Simulation summary

| formula | system | functional | greatest distance of the primary recoil atom from its original site for an initial kinetic energy of 11.9 eV [angstrom] | greatest distance of the primary recoil atom from its original site for an initial kinetic energy of 14.3 eV [angstrom] | greatest distance of the primary recoil atom from its original site for an initial kinetic energy of 17.2 eV [angstrom] | greatest distance of the primary recoil atom from its original site for an initial kinetic energy of 20.6 eV [angstrom] | greatest distance of the primary recoil atom from its original site for an initial kinetic energy of 22.6 eV [angstrom] | greatest distance of the primary recoil atom from its original site for an initial kinetic energy of 24.8 eV [angstrom] |
|---|---|---|---|---|---|---|---|---|
| boron nitride (BN) | B knock-on, hexagonal BN structure, atom with 3 N neighbours, 192 atoms at 0 K, lattice from r2SCAN+rVV10, recoil direction [-0.46 -0.54 1 -0.4] (46° from a bond), passing 1.0 Å from the N atom 1.0 Å along the path | r2SCAN molecular dynamics | 1.32 | 1.57 | 1.93 | 2.65 | 3.00 | 4.15 |